DFT results

The etch step (*Si)2SiF2 + H2O(g) → (*Si)SiF2(OH) + *SiH (H2O breaking the Si-Si back bond; once the site has reacted with 1 F2) on F-terminated Si(100)-(2×1) (one F per dimer atom) (1.18 nm² surface cell) was studied in HSE06-D3(BJ)//r2SCAN+rVV10 with a CCSD(T) cluster correction (remark: not checked against measurements), where its energy change on adsorption of the intact reactant (negative if bound) equals -0.47 eV and its E(product) − E(separated reactants) equals -1.04 eV.
The reaction O-Mg(C5H5)* + H2O → O-Mg(OH)* + CpH (co-reactant's ligand exchange; following O-H* + MgCp2 → O-Mg(C5H5)* + CpH; the grafted Mg is bonded to one O and one OH of the surface) on silanol-terminated SiO2(101) in the α-cristobalite structure, αOH = 4.9 OH/nm² (single silanols only) (1.63 nm² surface cell) was studied in rev-vdW-DF2//r2SCAN+rVV10 (remark: not checked against measurements), where its energy of adsorption before reaction, with negative values for bound states equals -0.93 eV, its reaction energy after desorption of the gaseous product, relative to the separated reactants equals -0.21 eV, its reaction energy to the adsorbed product state, referenced to the separated reactants, before desorption equals -0.80 eV and its desorption energy E_des (gaseous product) equals 0.60 eV.
The etch step (*Si)2(*SiCl)GeCl + Cl2(g) → (*Si)2GeCl2 + *SiCl2 (Cl2 breaking the Ge-Si dimer bond) on Si0.5Ge0.5(100)-(2×1), with one Cl on each dimer atom (at a site where one Ge atom starts bonded to Cl at 2.16, Si at 2.40, Si at 2.41, Si at 2.46 Å, 1.22 nm² cell) was studied in HSE06-D3(BJ)//r2SCAN+rVV10 (remark: not checked against measurements; one random arrangement of the alloy), where its energy of adsorption before the reaction step (negative if bound) equals -0.20 eV, its E(product) − E(separated reactants) equals -1.52 eV and its reaction energy from the separated reactants to the product, at the best site found equals -1.59 eV.